DFT results

Q: What does r²SCAN+D4 give for lithium tellurite in C2/c?
A: The density is 3.94 g/cc and the energy relative to competing phases is -32 meV/atom.

Task: estimate the DFT-r2SCAN result for orthorhombic LaInO3 in Pnma.
Answer: density 7.12 g/cc, energy relative to competing phases -31 meV/atom and E_coh per atom 5.76 eV atom⁻¹